Simulation summary

## YRhTeO6 (space group P-31c)
DFT (r2SCAN) results
rms displacement along one axis at 0 K (Y): 0.036 Å
rms displacement along one axis at 0 K (Rh): 0.029 Å
rms displacement along one axis at 0 K (Te): 0.028 Å
rms displacement along one axis at 0 K (O): 0.053 Å

## Al5C3N (space group P63/mmc)
DFT (r2SCAN) results
rms displacement along one axis at 0 K (Al): 0.046 Å
rms displacement along one axis at 0 K (C): 0.051 Å
rms displacement along one axis at 0 K (N): 0.048 Å

## TmCoIn5 (space group P4/mmm)
DFT (r2SCAN) results
rms displacement along one axis at 0 K (Tm): 0.034 Å
rms displacement along one axis at 0 K (Co): 0.044 Å
rms displacement along one axis at 0 K (In): 0.039 Å

## Ca3CuRhO6 (space group C2/c)
DFT (r2SCAN) results
rms displacement along one axis at 0 K (Ca): 0.048 Å
rms displacement along one axis at 0 K (Cu): 0.041 Å
rms displacement along one axis at 0 K (Rh): 0.030 Å
rms displacement along one axis at 0 K (O): 0.058 Å

## Er2Ru2O7 (space group Fd-3m)
DFT (r2SCAN) results
rms displacement along one axis at 0 K (Er): 0.032 Å
rms displacement along one axis at 0 K (Ru): 0.029 Å
rms displacement along one axis at 0 K (O): 0.053 Å

## pyrite-type GeN2 (space group Pa-3)
DFT (r2SCAN) results
rms displacement along one axis at 0 K (Ge): 0.031 Å
rms displacement along one axis at 0 K (N): 0.044 Å

## CsPbPO4 (space group Pnma)
DFT (r2SCAN) results
rms displacement along one axis at 0 K (Cs): 0.047 Å
rms displacement along one axis at 0 K (Pb): 0.039 Å
rms displacement along one axis at 0 K (P): 0.047 Å
rms displacement along one axis at 0 K (O): 0.069 Å

## AgCo5S8 (space group F-43m)
DFT (r2SCAN) results
rms displacement along one axis at 0 K (Ag): 0.040 Å
rms displacement along one axis at 0 K (Co): 0.039 Å
rms displacement along one axis at 0 K (S): 0.046 Å

## Tb(SeO3)Cl (space group Pnma)
DFT (r2SCAN) results
rms displacement along one axis at 0 K (Tb): 0.034 Å
rms displacement along one axis at 0 K (Se): 0.041 Å
rms displacement along one axis at 0 K (Cl): 0.066 Å
rms displacement along one axis at 0 K (O): 0.066 Å

## Ag3VSeS3 (space group R3m)
r2SCAN+rVV10 results
rms displacement along one axis at 0 K (Ag): 0.055 Å
rms displacement along one axis at 0 K (V): 0.044 Å
rms displacement along one axis at 0 K (Se): 0.049 Å
rms displacement along one axis at 0 K (S): 0.056 Å

## GdCo3B2 (space group P6/mmm)
DFT (r2SCAN) results
rms displacement along one axis at 0 K (Gd): 0.031 Å
rms displacement along one axis at 0 K (Co): 0.037 Å
rms displacement along one axis at 0 K (B): 0.058 Å

## Ba2OTe (space group Cmcm)
r2SCAN+rVV10 results
rms displacement along one axis at 0 K (Ba): 0.042 Å
rms displacement along one axis at 0 K (O): 0.066 Å
rms displacement along one axis at 0 K (Te): 0.044 Å

## ordered BaSe0.75S0.25 (space group R-3m)
r2SCAN+rVV10 results
rms displacement along one axis at 0 K (Ba): 0.040 Å
rms displacement along one axis at 0 K (Se): 0.046 Å
rms displacement along one axis at 0 K (S): 0.058 Å